First-principles data

According to a mean-field microkinetic model on r2SCAN+rVV10//rev-vdW-DF2 (worse than guessing on published processes), thermal ALD of PtSi on Si-terminated PtSi(011) (axes b < a < c) from Pt(MeCp)(CH3)3, then SiCl4, then H2 (doses: 10 Pa for 2 s then 100 Pa for 10 s then 100 Pa for 10 s, with 5 s purges) (remark: this model missed its lab check; growth from the precursor alone may be false; the model has no sink for the precursor's carbon, so any that stays limits growth; saturation is unsure, as dense layers rebuild the surface; no growth of PtSi, with solid C favoured; that may be false, as this functional puts deposition too far uphill; not yet steady) has a net Pt growth per cycle (400 °C) of 0.026 atoms/nm² and a net Si growth per cycle (400 °C) of 0.00 atoms/nm².